Q: What does ωB97M-V//r²SCAN+rVV10 give for the reaction SiH3CH3(g) → SiH3* + CH3* (dissociative adsorption) at the two atoms of one dimer (bare Ge and bare Ge) on otherwise hydrogen-covered silicon (001)-(2×1) surface (lateral cell area of 2.36 nm²) (remark: r2SCAN+rVV10 missed its lab check on barriers)?
A: The activation energy from the adsorbed state is 1.54 eV, the TS energy vs. separated reactants is 0.97 eV, the barrier for the reverse reaction is 2.82 eV and the energetic span δE, max(Ej − Ei) with state j after state i is 1.54 eV.

Task: estimate the ωB97M-V//r²SCAN+rVV10 result for the reaction Si-H* + SiMe3(NMe2) → Si-SiMe3* + HNMe2 (SiMe3(NMe2) = (dimethylamino)trimethylsilane) on H-terminated Si(110) (one H per top-layer Si atom) (slab cell with a surface area of 1.25 nm²) (remark: r2SCAN+rVV10 missed its lab check on barriers; a higher saddle may lie on the way; the saddle covers only part of the step).
Answer: activation barrier from the adsorbed state 1.76 eV and apparent activation energy relative to the separated reactants 1.24 eV

Task: estimate the ωB97M-V//r²SCAN+rVV10 result for the reaction F* + HfCl4 → Cl* + HfFCl3 on amorphous SiO2 with a surface F density of 4.1 nm⁻² (slab cell with a surface area of 1.45 nm²) (remark: r2SCAN+rVV10 missed its lab check on barriers; an unconfirmed saddle; one patch of a glass that a learned potential made; the slab has a lower form).
Answer: activation barrier from the adsorbed state 0.92 eV and apparent activation energy relative to the separated reactants 0.26 eV

Q: What does rev-vdW-DF2//r²SCAN+rVV10 give for the etch step *Al + *OH + HF(g) + NH3(g) → *Al-F + H2O(g) + NH3(g) (HF turning OH into H2O, with NH3 as the proton's relay) on OH-terminated a-Al2O3, 7.2 OH/nm² (A = 1.11 nm² per surface cell) (remark: not checked against measurements; a barrierless path may exist; one patch of a glass that a learned potential made; the surface is metastable, as it has a lower form)?
A: The activation energy from the adsorbed state is 0.34 eV, the ETS relative to the separated reactants is -1.27 eV, the barrier for the reverse step, starting from the adsorbed products is 0.40 eV and the overall barrier including desorption (largest rise from any state to a later one) is 1.05 eV.